With r²SCAN, we obtain for LaGaSeS (space group Pm) a hole effective mass (harmonic mean over directions) of 0.440 m0.
Calculations on Ca₂GaSbO₆ (space group C2/m) with PBEsol (remark: doubtful) yield a hole effective mass (harmonic mean over directions) of 1.694 m0.